Task: estimate the scalar-relativistic Hartree-Fock result for an isolated pair of neutral K and Nb atoms (lowest electronic state found, relative to the separate atoms) (remark: not checked against measurements).
Answer: interaction energy (0.25 Å apart) 8377.5 eV, interaction energy (0.3 Å apart) 5532.2 eV, interaction energy (0.35 Å apart) 3864.4 eV, interaction energy (0.4 Å apart) 2682.3 eV, interaction energy (0.45 Å apart) 1912.7 eV and interaction energy (0.5 Å apart) 1410.2 eV

Q: What does scalar-relativistic CCSD(T) give for the antimony–iridium neutral-atom pair in isolation (lowest electronic state found, relative to the separated-atom limit) (remark: not checked against measurements; lacks spin-orbit coupling, which matters here)?
A: The interaction energy (1.8 Å apart) is 4.454 eV, the interaction energy (2 Å apart) is -1.201 eV and the interaction energy (2.2 Å apart) is -2.927 eV.

Task: estimate the scalar-relativistic Hartree-Fock result for an isolated pair of neutral Ca and Rb atoms (lowest electronic state found, relative to the separate atoms) (remark: not checked against measurements).
Answer: interaction energy (0.25 Å apart) 8052.2 eV, interaction energy (0.3 Å apart) 5277.8 eV, interaction energy (0.35 Å apart) 3674.8 eV, interaction energy (0.4 Å apart) 2606.5 eV, interaction energy (0.45 Å apart) 1841.6 eV and interaction energy (0.5 Å apart) 1341.8 eV

Task: estimate the scalar-relativistic Hartree-Fock result for the palladium–mercury neutral-atom pair in isolation (lowest electronic state found, relative to the separated-atom limit) (remark: not checked against measurements).
Answer: interaction energy (1.5 Å apart) 38.45 eV, interaction energy (1.6 Å apart) 25.31 eV, interaction energy (1.8 Å apart) 10.54 eV, interaction energy (2 Å apart) 4.137 eV, interaction energy (2.2 Å apart) 1.462 eV and interaction energy (2.4 Å apart) 0.412 eV

Task: estimate the scalar-relativistic r2SCAN result for the yttrium–silver neutral-atom pair in isolation (lowest electronic state found, relative to the separated-atom limit) (remark: not checked against measurements).
Answer: interaction energy (1.3 Å apart) 52.68 eV, interaction energy (1.4 Å apart) 34.34 eV, interaction energy (1.5 Å apart) 22.40 eV, interaction energy (1.6 Å apart) 14.49 eV, interaction energy (1.8 Å apart) 5.729 eV and interaction energy (2 Å apart) 1.628 eV

Q: What does scalar-relativistic PBE0 give for the titanium–thallium neutral-atom pair in isolation (lowest electronic state found, relative to the separated-atom limit) (remark: not checked against measurements; lacks spin-orbit coupling, which matters here)?
A: The interaction energy (1.6 Å apart) is 17.06 eV, the interaction energy (1.8 Å apart) is 7.633 eV, the interaction energy (2 Å apart) is 2.724 eV, the interaction energy (2.2 Å apart) is 0.399 eV and the interaction energy (2.4 Å apart) is -0.601 eV.

Task: estimate the scalar-relativistic MP2 result for an isolated pair of neutral Mg and Bi atoms (lowest electronic state found, relative to the separate atoms) (remark: not checked against measurements; lacks spin-orbit coupling, which matters here).
Answer: interaction energy (1.6 Å apart) 13.42 eV, interaction energy (1.8 Å apart) 6.549 eV, interaction energy (2 Å apart) 3.006 eV, interaction energy (2.2 Å apart) 1.264 eV, interaction energy (2.4 Å apart) 0.443 eV and interaction energy (2.6 Å apart) -0.087 eV

Q: What does scalar-relativistic CCSD(T) give for the arsenic–rubidium neutral-atom pair in isolation (lowest electronic state found, relative to the separated-atom limit) (remark: not checked against measurements)?
A: The interaction energy (0.9 Å apart) is 234.9 eV, the interaction energy (1 Å apart) is 155.6 eV, the interaction energy (1.1 Å apart) is 104.8 eV, the interaction energy (1.2 Å apart) is 70.92 eV, the interaction energy (1.3 Å apart) is 48.01 eV and the interaction energy (1.4 Å apart) is 32.56 eV.

Task: estimate the scalar-relativistic Hartree-Fock result for the sodium–calcium neutral-atom pair in isolation (lowest electronic state found, relative to the separated-atom limit) (remark: not checked against measurements).
Answer: interaction energy (0.9 Å apart) 90.73 eV, interaction energy (1 Å apart) 65.37 eV, interaction energy (1.1 Å apart) 46.62 eV, interaction energy (1.2 Å apart) 32.90 eV, interaction energy (1.3 Å apart) 23.25 eV and interaction energy (1.4 Å apart) 16.65 eV

Task: estimate the scalar-relativistic ωB97M-V result for the iodine–tantalum neutral-atom pair in isolation (lowest electronic state found, relative to the separated-atom limit) (remark: not checked against measurements).
Answer: interaction energy (0.9 Å apart) 472.7 eV and interaction energy (1 Å apart) 304.1 eV

Task: estimate the scalar-relativistic LDA result for the copper–hafnium neutral-atom pair in isolation (lowest electronic state found, relative to the separated-atom limit) (remark: not checked against measurements).
Answer: interaction energy (0.8 Å apart) 399.7 eV and interaction energy (0.9 Å apart) 232.5 eV

Task: estimate the scalar-relativistic CCSD(T) result for the iodine–hafnium neutral-atom pair in isolation (lowest electronic state found, relative to the separated-atom limit) (remark: not checked against measurements; lacks spin-orbit coupling, which matters here).
Answer: interaction energy (1.8 Å apart) 10.58 eV

Q: What does scalar-relativistic LDA give for an isolated pair of neutral Be and Hf atoms (lowest electronic state found, relative to the separate atoms) (remark: not checked against measurements)?
A: The interaction energy (0.45 Å apart) is 630.2 eV, the interaction energy (0.5 Å apart) is 458.5 eV and the interaction energy (0.6 Å apart) is 257.5 eV.

Task: estimate the scalar-relativistic LDA result for the chlorine–tin neutral-atom pair in isolation (lowest electronic state found, relative to the separated-atom limit) (remark: not checked against measurements).
Answer: interaction energy (0.25 Å apart) 8903.2 eV, interaction energy (0.3 Å apart) 5943.2 eV, interaction energy (0.35 Å apart) 4056.6 eV, interaction energy (0.4 Å apart) 2841.9 eV, interaction energy (0.45 Å apart) 2057.2 eV and interaction energy (0.5 Å apart) 1531.4 eV

Task: estimate the scalar-relativistic Hartree-Fock result for the argon–palladium neutral-atom pair in isolation (lowest electronic state found, relative to the separated-atom limit) (remark: not checked against measurements).
Answer: interaction energy (0.6 Å apart) 866.5 eV, interaction energy (0.7 Å apart) 522.5 eV, interaction energy (0.8 Å apart) 309.0 eV, interaction energy (0.9 Å apart) 186.8 eV, interaction energy (1 Å apart) 117.1 eV and interaction energy (1.1 Å apart) 76.00 eV

Task: estimate the scalar-relativistic CCSD(T) result for the sodium–cesium neutral-atom pair in isolation (lowest electronic state found, relative to the separated-atom limit) (remark: not checked against measurements).
Answer: interaction energy (2 Å apart) 4.149 eV, interaction energy (2.2 Å apart) 2.198 eV, interaction energy (2.4 Å apart) 1.131 eV, interaction energy (2.6 Å apart) 0.497 eV, interaction energy (2.8 Å apart) 0.087 eV and interaction energy (3 Å apart) -0.192 eV